First-principles data

- IrWO5 in Amm2, N substituting for O (next to 2 W), 10% N: v2-sregTM DOS within ~0.4 eV of EF 0.205 states/eV per atom
- Ta-Ti-W-Mo compound Ta2Ti3WMo10 in Pmmm: DFT-PBEsol DOS within ~0.4 eV of EF 0.806 states/eV per atom, Voigt–Reuss–Hill shear modulus 85.63 GPa, isotropic Young's modulus in the Voigt–Reuss–Hill (VRH) scheme 229.6 GPa, highest Γ-point phonon frequency of the simulation cell 295.1 1/cm, energy of mixing ΔE_mix (reference states: TaW2Mo5 and TaTi2Mo5, both in space group P42/mmc) -25.61 meV atom⁻¹, ν_VRH 0.341
- parkerite-type Ni3Bi2Se2, Pd-on-Ni substitution (site 1 of 3), 1 in 12: DFT-PBEsol DOS within ~0.4 eV of EF 0.388 states/eV per atom
- ordered In3Se1.5S2.5 in R3m, Pb-on-In substitution (next to 4 S), 1 in 12: DFT-r2SCAN DOS within ~0.4 eV of EF 0.279 states/eV per atom
- Ti4AgCu3Al4 in Amm2, neutral Al vacancy (next to 1 Ag, 2 Al, 3 Cu and 6 Ti), 36-atom cell: DFT-HSE06 DOS within ~0.4 eV of EF 0.396 states/eV per atom, spin polarization P close to the Fermi level 0.71 %, maximum local spin moment 1.346 μ_B
- Sn3Ge7Si2 in P3m1, Al-on-Sn substitution (next to 1 Ge and 3 Sn), 1 in 9: DFT (LDA) (remark: doubtful) DOS within ~0.4 eV of EF 0.117 states/eV per atom
- OsInO4 (osmium indium oxide) in P21/c: SCAN+rVV10 DOS within ~0.4 eV of EF 0.322 states/eV per atom, spin polarization P close to the Fermi level -11.48 %, maximum local spin moment 1.474 μ_B
- BaIrO5 (barium iridium oxide) in P-1, Ru-on-Ir substitution, 1 in 4: DFT-HSE06 (remark: doubtful: a missing or small moment may come from starting with too little spin, or none) DOS within ~0.4 eV of EF 0.190 states/eV per atom